compound  symmetry  case  theory  result
rock-salt InN  -  (110) surface plane, 11.5 Å film  PBE+D4  workfunction 4.42 eV
HfZrVSe6  P3m1  sheet, 1 layer  PBE+D3(BJ)  electronic DOS in a window of about ±0.2 eV centered on the Fermi energy 0.648 states/eV per atom; spin polarization P close to the Fermi level 34.61 %; max. atomic spin moment ms 1.689 μB